Simulation summary

TlVBr4 in C2/m by r²SCAN+U+rVV10 -> sizes of spin moments (with spin-orbit coupling, V) 1.88 μB, net spin moment (with spin-orbit coupling) 2.00 μB per formula unit